When Ti3Ni2Ga4 (C2/m) is calculated with DFT (r2SCAN), the average volume of titanium atoms by Bader partitioning is 10.9 Å^3, the average volume of nickel atoms by Bader partitioning is 15.0 Å^3 and the average volume of gallium atoms by Bader partitioning is 16.5 Å^3.
When YMg2Au (F-43m) is calculated with DFT (r2SCAN), the average volume of yttrium atoms by Bader partitioning is 17.4 Å^3, the average volume of magnesium atoms by Bader partitioning is 11.6 Å^3 and the average volume of gold atoms by Bader partitioning is 44.8 Å^3.
When Al2WO6 (P42/mnm) is calculated with DFT (r2SCAN), the average volume of aluminum atoms by Bader partitioning is 3.2 Å^3, the average volume of tungsten atoms by Bader partitioning is 8.4 Å^3 and the average volume of oxygen atoms by Bader partitioning is 12.0 Å^3.
When ZrTa2Te6 (C2/m) is calculated with r²SCAN+rVV10, the average volume of zirconium atoms by Bader partitioning is 14.7 Å^3, the average volume of tantalum atoms by Bader partitioning is 16.0 Å^3 and the average volume of tellurium atoms by Bader partitioning is 34.7 Å^3.
When SnIrSe4 (C2/m) is calculated with r²SCAN+rVV10, the average volume of tin atoms by Bader partitioning is 17.4 Å^3, the average volume of iridium atoms by Bader partitioning is 17.1 Å^3 and the average volume of selenium atoms by Bader partitioning is 26.2 Å^3.
We ran r²SCAN+rVV10 on Ba3PbI2 (C2/c) and found that its average volume of barium atoms by Bader partitioning is 32.2 Å^3, its average volume of lead atoms by Bader partitioning is 65.5 Å^3 and its average volume of iodine atoms by Bader partitioning is 54.7 Å^3.
We ran DFT (r2SCAN) on Sc4PTe2Se (P2/m) and found that its average volume of scandium atoms by Bader partitioning is 11.8 Å^3, its average volume of phosphorus atoms by Bader partitioning is 29.1 Å^3, its average volume of tellurium atoms by Bader partitioning is 36.7 Å^3 and its average volume of selenium atoms by Bader partitioning is 29.7 Å^3.
When C32H26O2 (P-1) is calculated with r²SCAN+rVV10, the average volume of carbon atoms by Bader partitioning is 10.8 Å^3, the average volume of hydrogen atoms by Bader partitioning is 6.3 Å^3 and the average volume of oxygen atoms by Bader partitioning is 13.9 Å^3.
We ran r²SCAN+rVV10 on C6H6N2O3 (P-1) and found that its average volume of carbon atoms by Bader partitioning is 7.6 Å^3, its average volume of hydrogen atoms by Bader partitioning is 5.6 Å^3, its average volume of oxygen atoms by Bader partitioning is 17.9 Å^3 and its average volume of nitrogen atoms by Bader partitioning is 12.5 Å^3.
When Ca3Pd4Bi2 (C2/m) is calculated with DFT (r2SCAN), the average volume of calcium atoms by Bader partitioning is 14.8 Å^3, the average volume of palladium atoms by Bader partitioning is 25.6 Å^3 and the average volume of bismuth atoms by Bader partitioning is 32.9 Å^3.
When Ca8Ru3N8 (C2/m) is calculated with DFT (r2SCAN), the average volume of calcium atoms by Bader partitioning is 13.0 Å^3, the average volume of ruthenium atoms by Bader partitioning is 24.1 Å^3 and the average volume of nitrogen atoms by Bader partitioning is 16.9 Å^3.
We ran DFT (r2SCAN) on ZrNb2Si2 (P4/mbm) and found that its average volume of zirconium atoms by Bader partitioning is 14.8 Å^3, its average volume of niobium atoms by Bader partitioning is 16.3 Å^3 and its average volume of silicon atoms by Bader partitioning is 18.0 Å^3.
When Ca4Pt2Cu (R-3m) is calculated with DFT (r2SCAN), the average volume of calcium atoms by Bader partitioning is 14.9 Å^3, the average volume of platinum atoms by Bader partitioning is 42.5 Å^3 and the average volume of copper atoms by Bader partitioning is 23.7 Å^3.
When Sc4Al3Ge (Pmm2) is calculated with DFT (r2SCAN), the average volume of scandium atoms by Bader partitioning is 13.1 Å^3, the average volume of aluminum atoms by Bader partitioning is 26.8 Å^3 and the average volume of germanium atoms by Bader partitioning is 31.9 Å^3.
We ran DFT (r2SCAN) on Nb11W5 (Pm-3m) and found that its average volume of niobium atoms by Bader partitioning is 15.7 Å^3 and its average volume of tungsten atoms by Bader partitioning is 20.6 Å^3.
We ran r²SCAN+rVV10 on CsTl2ZnCl5 (I4/mcm) and found that its average volume of cesium atoms by Bader partitioning is 35.2 Å^3, its average volume of thallium atoms by Bader partitioning is 29.8 Å^3, its average volume of zinc atoms by Bader partitioning is 12.3 Å^3 and its average volume of chlorine atoms by Bader partitioning is 30.6 Å^3.